Simulation summary

Q: What does PBEsol give for a (100) slab of Pt2PdNi6 in P4_2/mnm, no. 136 (3.8 Å thin film)?
A: The DOS near EF (about ±0.2 eV) is 1.723 states/eV per atom, the spin polarization near the Fermi level is -70.86 % and the maximum atom-resolved spin moment is 0.956 μB.

Q: What does PBEsol give for a (11-20) slab of SrLaTeSe in R3m, no. 160 (6.6 Å thin film)?
A: The DOS near EF (about ±0.2 eV) is 0.574 states/eV per atom.

Task: estimate the r2SCAN+D4 result for a (101) slab of Ba3Sr4 in I4/mmm, no. 139 (4.7 Å thin film) (remark: doubtful).
Answer: DOS near EF (about ±0.2 eV) 1.565 states/eV per atom

Task: estimate the r2SCAN result for the (100) surface of Ti2RuSi2 in P4/mbm (12.3 Å film).
Answer: DOS near EF (about ±0.2 eV) 0.635 states/eV per atom

Task: estimate the r2SCAN result for a (100) slab of Ru2CuAl6 in C2/m, no. 12 (12.5 Å thin film).
Answer: DOS near EF (about ±0.2 eV) 0.360 states/eV per atom

Task: estimate the r2SCAN+D3(BJ) result for a (001) slab of Mo4AlS8 in I-4m2, no. 119 (14.5 Å thin film).
Answer: DOS near EF (about ±0.2 eV) 0.316 states/eV per atom, spin polarization near the Fermi level 1.54 % and maximum atom-resolved spin moment 0.220 μB

Task: estimate the PBEsol result for a (110) slab of Sc2TiZn3 in P4/mmm, no. 123 (6.9 Å thin film).
Answer: DOS near EF (about ±0.2 eV) 1.181 states/eV per atom

Task: estimate the HSE06 result for Pt2Pd5 in C2/m, no. 12.
Answer: DOS near EF (about ±0.2 eV) 1.291 states/eV per atom

Task: estimate the r2SCAN result for the (110) surface of MgRu2Al3 in P4/mmm (8.7 Å film).
Answer: DOS near EF (about ±0.2 eV) 0.455 states/eV per atom

Task: estimate the HISS result for a (001) slab of RuRh2 in I4/mmm, no. 139 (5.7 Å thin film).
Answer: DOS near EF (about ±0.2 eV) 0.696 states/eV per atom

Q: What does WC give for Ni2InGa2 in P-3m1, no. 164?
A: The DOS near EF (about ±0.2 eV) is 0.327 states/eV per atom.

Q: What does LDA give for the (110) surface of Y4AgZn in P4/mmm (5.0 Å film)?
A: The DOS near EF (about ±0.2 eV) is 1.346 states/eV per atom.